DFT results

GGA-PBE predicts that MoO3 in P6/mmm has a max. Γ phonon freq. (computed cell) of 858.9 1/cm.
PET-OMat-S (machine-learned potential) predicts that half-Heusler HfNiSi (remark: without LO-TO splitting) has a highest phonon wavenumber at q = 0 (without LO–TO splitting) of 306 1/cm.
r²SCAN predicts that neutral Vac_S (site 1 of 4) in K2Sb4S7 in C2/c, monoclinic (26-atom supercell, referenced to the pure elements) has a formation energy E_f of 1.64 eV.
GGA-PBEsol predicts that a 3C-silicon carbide(110) slab (6.2 Å slab, dangling bonds saturated with H) has an E_vac − E_VBM of 5.15 eV.
GGA-PBE gives the (11-20) surface plane of NbMoN2 (niobium molybdenum nitride) in P-6m2, hexagonal (5.9 Å thick) a γ_surf of 1.66 J m-2.
GGA-PBE gives CdMnTe2 (cadmium manganese telluride) in P-3m1, trigonal a unit-cell parameter a of 4.241 angstrom, a c-axis lattice parameter of 6.890 angstrom, a density of 6.539 g/cm^3, a nearest-neighbor distance averaged over all atoms of 2.958 angstrom and a shortest interatomic contact of 2.920 angstrom.
GGA-PBEsol predicts that neutral Vac_Ga (site 1 of 3) in Ga3AlN2P2 in P3m1, trigonal (32 atoms/cell) has a maximum atomic displacement in the host lattice of 0.436 angstrom.
HSE06@PBE gives Cd3SSe2 in I-4m2 a calculated band gap E_g of 1.49 eV.